Computed values

formula	case	method	remark	vertical level above valence band of orthorhombic Hf0.5Zr0.5O2 (charge 0 to +1) [eV]	relaxation energy after the vertical transition (charge 0 to +1) [eV]	mass-weighted displacement ΔQ between the charge states (+1/0) [amu^½ Å]
H interstitial near the o-Hf0.5Zr0.5O2(100)/a-SiO2 interface	interface 1, 2.3 Å deep in orthorhombic Hf0.5Zr0.5O2, binds 1 O when in charge state +1 and 1 Si when in charge state -1	HSE06	one site in one model; a metastable level; the H stays a proton, with its electrons on the stack's own atoms; its depth differs with its charge; this method missed its lab check; includes rebonding	3.62	1.62	8.2